Simulation summary

Co2SnV [Fm-3m, no. 225]; r2SCAN; net spin moment 0.8 μB per atom [measured: saturation moment per atom = 0.302 μB (L2_1 Heusler)]
CH3NH3SnBr3 [Pm, no. 6]; r2SCAN+rVV10; net spin moment 0.0 μB per atom
HfS4Sr2 [I4/mmm, no. 139]; r2SCAN+rVV10; net spin moment 0.0 μB per atom
CaO6V2 [C2/m, no. 12]; r2SCAN+rVV10; net spin moment 0.0 μB per atom
Pb2Fe(CN)6 [P-3]; r2SCAN+rVV10; net spin moment 0.0 μB per atom
pyrochlore O7Ti2Y2 [Fd-3m, no. 227]; r2SCAN; net spin moment 0.0 μB per atom
CuHfS5Ta [Cmc2_1, no. 36]; r2SCAN+rVV10; net spin moment 0.0 μB per atom
SrMg2Pd2 [P4/nmm]; r2SCAN; net spin moment 0.0 μB per atom
GaHfPd2 [Fm-3m, no. 225]; r2SCAN+rVV10; net spin moment 0.0 μB per atom
AuPdTe4 [P2/m, no. 10]; r2SCAN+rVV10; net spin moment 0.0 μB per atom
Cu2ZnZr2 [P4/mbm, no. 127]; r2SCAN; net spin moment 0.0 μB per atom
Cl6CuHoSn [R3, no. 146]; r2SCAN (remark: 4f moments left out); net spin moment 0.0 μB per atom
CsO6VW [P4_1, no. 76]; r2SCAN; net spin moment 0.0 μB per atom
Li2Pt2H3 [Pmmm]; r2SCAN; net spin moment 0.0 μB per atom
ScHfZr2Ni2 [Cmmm]; r2SCAN; net spin moment 0.0 μB per atom
HfK2O3 [P6_3/mcm, no. 193]; r2SCAN+rVV10; net spin moment 0.0 μB per atom